Computed values

the reaction CH2* + O* → CH* + OH* on Rh(100)
functional: RPBE//rev-vdW-DF2
remark: not checked against measurements
reaction energy with each species adsorbed separately: -0.91 eV

a Ga vacancy near the interface of Al2SiO5 on GaN(0001), 3.5 Å into the GaN from interface 1, the Ga face, (0001), of GaN against Al2SiO5
functional: HSE06
remark: one site in one model; the defect moves or rebonds away from this site; includes a wider rearrangement of the stack; an unsure charge correction; this method missed its lab check
ε(+4/+3) − E_VBM, GaN: 0.77 eV